La2Cu3GaGe4 (P-4m2, no. 115), neutral Ga_{Ge} defect (site 3 of 3), 30-atom host supercell by r2SCAN => DOS within ~0.4 eV of E_F 0.269 states/eV per atom
Hf2ZrNbS8 (P3m1), P substituting for S (site 1 of 8), 1 in 24 by r2SCAN => DOS within ~0.4 eV of E_F 0.281 states/eV per atom